Calculated properties

| crystal | space group | case | theory | remark | result |
|---|---|---|---|---|---|
| Pd₂CuSn₄ | R-3m | +3.6% shear, axes [0001] and [1-100] | DFT-r2SCAN | without LO-TO splitting | highest phonon wavenumber at q = 0 (without LO–TO splitting) 214 cm^-1 |
| ordered Ba₂ZnAs₁.₅P₀.₅ | Cm | - | DFT-PBEsol | doubtful | relative permittivity εr (electronic contribution, averaged over directions) 10.89; static refractive index n(0) averaged over directions 3.300 |
| Al3NPAs | P3m1 | +2% uniaxial strain along [1-100] | vdW-DF2 | - | mean atomic volume 18.9 Å³ per atom |
| CsH₂N | P2₁/m | - | r²SCAN+D4 | - | static dielectric constant ε0 15.1 |
| LaScGa4 | P6/mmm | - | DFT-r2SCAN | - | ρλ along the c-axis 14.26 10⁻¹⁶ Ω m² |
| MgNbCu₄ | F-43m | - | DFT-PBEsol | - | mean atomic volume 13.5 Å³ per atom |
| Al₇NP₆ | I-4m2 | - | DFT-r2SCAN | doubtful | electron effective mass 0.43 m_e |
| ordered CdSe₀.₆Te₀.₄ | R3m | +1.5% uniaxial deformation along [0001] | DFT-PBEsol | - | mean atomic volume 30.6 Å³ per atom |